DFT results

1. interstitial H near the interface of SiO2 on the polar faces of 4H-SiC, 3.1 Å into the amorphous SiO2 from interface 2, the C face, (000-1), of 4H-SiC against SiO2, bonded to 1 O at charge +1, bonded to 1 O at charge -1: HSE06 (remark: one site in one model; its rebonding leaves an atom further out short of a bond) net spin magnetic moment in charge state +1 0.00 μ_B, distance from the H atom to its nearest bonded neighbor, O, in the +1 charge state 0.957 angstrom, partial charge of the hydrogen atom from intrinsic atomic orbitals, charge state +1 0.39 e
2. missing O atom with H added, near the boundary of amorphous HfO₂ on amorphous SiO₂, 2.0 Å into the amorphous HfO2 from interface 1: HSE06 (remark: one site in one model) net spin magnetic moment in charge state -2 1 μ_B, distance from the H atom to its nearest bonded neighbor, Hf, in the -2 charge state 1.847 angstrom, partial charge of the hydrogen atom from intrinsic atomic orbitals, charge state -2 -0.21 e, maximum Hirshfeld spin moment on a single atom (Hf), charge state -2 0.30 μ_B
3. interstitial H near the interface of monoclinic ZrO2(001) on amorphous SiO2, 0.1 Å into the amorphous SiO2 from interface 1, bonded to 1 O at charge +1, bonded to 1 Si + 1 Zr at charge -1: HSE06 (remark: one site in one model) net spin magnetic moment in charge state +1 0.00 μ_B, distance from the H atom to its nearest bonded neighbor, O, in the +1 charge state 0.961 angstrom, partial charge of the hydrogen atom from intrinsic atomic orbitals, charge state +1 0.40 e
4. nitrogen vacancy near the SiO₂/GaN(1-100) interface, 1.7 Å into the GaN from interface 1, at a site bonded to 4 Ga: HSE06 (remark: one site in one model; the defect moves or rebonds away from this site; its rebonding leaves an atom further out short of a bond) net spin magnetic moment in charge state +2 1 μ_B, d_min(Ga–Ga) across the vacancy, q = +2 3.21 angstrom, maximum Hirshfeld spin moment on a single atom (Ga), charge state +2 0.29 μ_B
5. O vacancy near an interface of the HfO₂/SiO₂/Si(110) stack, 0.2 Å into the amorphous SiO2 from interface 1, the upper (110) face of Si against SiO2, at a site bonded to 2 Si: HSE06 (remark: one site in one model) net spin magnetic moment in charge state 0 0.00 μ_B, d_min(Si–Si) across the vacancy, q = 0 2.36 angstrom